DFT results

1. monoclinic Hf3Cl10 (space group Cm): r2SCAN+rVV10 net moment 0.00 μB/atom
2. monoclinic LaCF (space group C2/m): r2SCAN net moment 0.00 μB/atom
3. tetragonal Pt4AgCdP (space group P4/mmm): PBEsol net moment 0.00 μB/atom
4. tetragonal ZrNbTc (space group I4mm): r2SCAN net moment 0.00 μB/atom